1. BiSbTe3 (P2/m), antimony-site magnesium (Mg_Sb), an ordered alloy: hybrid DFT (HSE06) distance from the Mg atom to its nearest neighbour, Te (charge -1) 2.93 Å, displacement of the Mg atom from the lattice site (charge -1) 0.04 Å